DFT results

## interstitial H in a stack of monoclinic HfO2(001) sandwiched between Ti3AlC(001) electrodes, host: monoclinic HfO2, distance from electrode surface plane: 5.4 Å at interface 1, defects per unit area: 7.5×10¹³ cm⁻²
DFT-HSE06 results
remark: one site in one model; run without spin; only one void was searched; not checked against measurements
formation energy at the electrode's Fermi level (against H2 molecules): -0.08 eV

## an O vacancy in a stack of amorphous SiO2 between Mo(110) electrodes with 1.8 more O per nm², 3.6 Å from the electrode's outer plane at interface 2, in the amorphous SiO2, at a site bonded to 2 Si, 8.9×10¹³ per cm²
DFT-r2SCAN results
remark: one site in one model; includes a wider rearrangement of the stack; not checked against measurements
formation energy at the electrode's Fermi level (against O2 molecules): 5.27 eV
scavenging energy to move this site's O into the electrode (negative if favourable) (between the electrode's inner atoms): 4.31 eV

## Ti_Hf in a stack of (010)-oriented m-HfO2 between (001)-oriented TiN electrodes with an O excess of 7.5 nm⁻², 2.9 Å from the outermost electrode plane at interface 1, site bonded to 7 O, 9.4×10¹³ cm⁻²
DFT-r2SCAN results
remark: one site in one model; not checked against measurements
formation energy at the electrode's Fermi level (against hcp Ti and hcp Hf): 1.27 eV

## La in place of Hf in a stack of (010) monoclinic HfO2 between (110) Mo electrodes, 7-fold O-coordinated site in m-HfO2, 10.4 Å from the electrode's outermost plane at interface 1, 9.4×10¹³ cm⁻²
DFT-HSE06 results
remark: one site in one model; a hybrid's energy for a metal is a doubtful reference; not checked against measurements
formation energy at the electrode's Fermi level (against double hcp La and hcp Hf): 0.93 eV

## interstitial H in a heterostructure of monoclinic ZrO2(010) between TiN(001) electrodes carrying 5.5 extra O per square nanometre, 3.3 angstrom beneath interface no. 1 within the electrode, 9.2×10¹³ per square centimetre
LAK results
remark: one site in one model; only metastable here; not checked against measurements
formation energy at the electrode's Fermi level (against H2 molecules): 2.30 eV

## interstitial O in a stack of amorphous SiO2 between Ru(0001) electrodes with 1.1 more O per nm², 1.1 Å from the electrode's outer plane at interface 2, 10.5×10¹³ per cm²
DFT-r2SCAN results
remark: one site in one model; not checked against measurements
formation energy at the electrode's Fermi level (against O2 molecules): -3.02 eV

## N-for-O substitution in the W(110)/a-HfO2/W(110) stack (excess O: 6.2 nm⁻²), 1.3 angstrom from the electrode's outer atomic plane at interface no. 1, bonding partners 1 Hf and 2 W, 8.8×10¹³ per square centimetre
LAK results
remark: one site in one model; not checked against measurements
formation energy at the electrode's Fermi level (against N2 molecules and O2 molecules): 2.16 eV

## H on O's site in a stack of amorphous HfO2 and amorphous SiO2 between TiN(001) electrodes with 1.7 more O per nm², 2.1 Å from the electrode's outer plane at interface 1 (with the amorphous HfO2), at a site bonded to 2 Hf + 1 Ti, 8.6×10¹³ per cm²
DFT-r2SCAN results
remark: one site in one model; not checked against measurements
formation energy at the electrode's Fermi level (against H2 molecules and O2 molecules): 5.22 eV

## C doping on the O site in an amorphous HfO2 capacitor stack with Ru(0001) electrodes on both sides, 1.3 angstrom from the electrode's outer atomic plane at interface no. 1, bonding partners 3 Hf and 1 Ru, 10.5×10¹³ per square centimetre
DFT-r2SCAN results
remark: one site in one model; the defect moves or rebonds away from this site; includes another atom's leaving its site; includes a wider rearrangement of the stack; not checked against measurements
formation energy at the electrode's Fermi level (against graphite and O2 molecules): 3.75 eV

## oxygen vacancy defect in an amorphous HfO2 capacitor with top and bottom TaN(001) electrodes and 4.8 more oxygen atoms per nm², 2.0 angstrom from the electrode's outer atomic plane at interface no. 2, bonding partners 2 Hf and 1 Ta, 8.0×10¹³ per square centimetre
DFT-PBEsol results
remark: one site in one model; the defect moves or rebonds away from this site; not checked against measurements
formation energy at the electrode's Fermi level (against O2 molecules): 5.00 eV
scavenging energy to move this site's O into the electrode (negative if favourable) (in a vacancy of N that the electrode already has): 3.06 eV
energy to move this site's O to the nearer interface (negative if favourable): 2.51 eV

## C on O's site in a stack of orthorhombic Hf0.5Zr0.5O2 between W(001) electrodes with 6.0 more O per nm², in the electrode's outer plane at interface 1, at a site bonded to 1 W + 2 Zr, 7.5×10¹³ per cm²
DFT-HSE06 results
remark: one site in one model; the defect moves or rebonds away from this site; not checked against measurements
formation energy at the electrode's Fermi level (against graphite and O2 molecules): 3.93 eV

## molybdenum-electrode stack, Mo(110)/a-Al2O3/Mo(110), with one oxygen vacancy, distance to the outermost electrode plane 3.3 Å, interface 2, in am-Al2O3, coordination 3 Al, sheet density 8.9×10¹³ cm⁻²
DFT-r2SCAN results
remark: one site in one model; includes a wider rearrangement of the stack; not checked against measurements
formation energy at the electrode's Fermi level (against O2 molecules): 5.88 eV
scavenging energy to move this site's O into the electrode (negative if favourable) (between the electrode's inner atoms): 5.13 eV
energy to move this site's O to the nearer interface (negative if favourable): 1.99 eV

## La doping on the Hf site in an amorphous HfO2 capacitor stack with Pt(111) electrodes on both sides, distance to the outermost electrode plane 8.9 Å, interface 2, in am-HfO2, coordination 7 O, sheet density 9.9×10¹³ cm⁻²
DFT-r2SCAN results
remark: one site in one model; includes a wider rearrangement of the stack; not checked against measurements
formation energy at the electrode's Fermi level (against double hcp La and hcp Hf): 0.06 eV

## substitutional N at the O site in an amorphous Ta2O5 stack between TiN(001) electrodes, 2.1 angstrom from the electrode's outer atomic plane at interface no. 1, bonding partners 2 Ta and 1 Ti, 8.6×10¹³ per square centimetre
DFT-r2SCAN results
remark: one site in one model; not checked against measurements
formation energy at the electrode's Fermi level (against N2 molecules and O2 molecules): 2.58 eV

## C on O's site in a stack of amorphous Al2O3 between TaN(001) electrodes with 4.8 more O per nm², 2.1 Å from the electrode's outer plane at interface 1, at a site bonded to 2 Al + 1 Ta, 8.0×10¹³ per cm²
DFT-HSE06 results
remark: one site in one model; not checked against measurements
formation energy at the electrode's Fermi level (against graphite and O2 molecules): 6.74 eV

## interstitial O in a stack of orthorhombic Hf0.5Zr0.5O2 between TiN(111) electrodes, at interface 1, 1.4 Å away from the last atomic plane of the electrode, 6.3×10¹³ cm⁻²
DFT-r2SCAN results
remark: one site in one model; not checked against measurements
formation energy at the electrode's Fermi level (against O2 molecules): -5.84 eV

## O vacancy in an a-Al2O3 stack contacted on both sides by TiN(001) electrodes, distance to the outermost electrode plane 5.3 Å, interface 2, in am-Al2O3, coordination 3 Al, sheet density 8.6×10¹³ cm⁻²
DFT-HSE06 results
remark: one site in one model; not checked against measurements
formation energy at the electrode's Fermi level (against O2 molecules): 5.75 eV
scavenging energy to move this site's O into the electrode (negative if favourable) (on an inner site of the electrode's N, which is pushed towards the interface or into it): 6.61 eV
scavenging energy to move this site's O into the electrode (negative if favourable) (in a vacancy of N that the electrode already has): 1.72 eV
energy to move this site's O to the nearer interface (negative if favourable): 1.50 eV

## La on Si's site in a stack of amorphous SiO2 between TiN(001) electrodes with 1.7 more O per nm², 2.9 Å from the electrode's outer plane at interface 1, at a site bonded to 1 N + 3 O, 8.6×10¹³ per cm²
DFT-HSE06 results
remark: one site in one model; the defect moves or rebonds away from this site; a hybrid's energy for a metal is a doubtful reference; not checked against measurements
formation energy at the electrode's Fermi level (against double hcp La and Si): -1.84 eV

## oxygen vacancy defect in an amorphous SiO2 capacitor with top and bottom TaN(001) electrodes and 4.0 more oxygen atoms per nm², distance to the outermost electrode plane 9.9 Å, interface 2, in am-SiO2, coordination 2 Si, sheet density 8.0×10¹³ cm⁻²
DFT-HSE06 results
remark: one site in one model; not checked against measurements
formation energy at the electrode's Fermi level (against O2 molecules): 5.52 eV
energy to move this site's O to the nearer interface (negative if favourable): 2.22 eV

## an O vacancy in a stack of amorphous Al2O3 between W(110) electrodes with 6.2 more O per nm², 7.9 Å from the electrode's outer plane at interface 2, in the amorphous Al2O3, at a site bonded to 3 Al, 8.8×10¹³ per cm²
LAK results
remark: one site in one model; includes a wider rearrangement of the stack; a lone defect's would differ; not checked against measurements
formation energy at the electrode's Fermi level (against O2 molecules): 5.69 eV
scavenging energy to move this site's O into the electrode (negative if favourable) (between the electrode's inner atoms): 6.47 eV
energy to move this site's O to the nearer interface (negative if favourable): 1.71 eV